Compound, Symmetry, Case, Theory, Mean atomic volume [Å³/atom]
AlSc3Ca3Si2, #69, -, r2SCAN, 26
W2NiBa4LiO12, #12, -, r²SCAN+U, 13
Th3ZrTiN5, Cm, -, PBEsol, 14
Ga4Sc2O9, #12, -, HSE06, 11
Pt8Ba2K, #8, no spin, r2SCAN, 20
Zr5Ge2Bi2, Cmce, -, r2SCAN, 22
MoTaKO6, #62, -, HSE06, 16
PaLiO3, #63, -, r2SCAN, 12
In4Pt2Zr5, #55, -, r2SCAN, 21
SnNiNa, #62, -, OFR2, 19
HfSc2Y2N5, #166, -, r2SCAN, 13
CoNiNaO4, #12, -, r²SCAN+U+rVV10, 10
Ni3Hf2, #63, -, r2SCAN, 15
Bi3Pd, #204, -, r2SCAN, 30
In2Sr9As6Te3, #12, -, r²SCAN+rVV10, 32
Mn4Ti4Si7, #139, -, r2SCAN, 13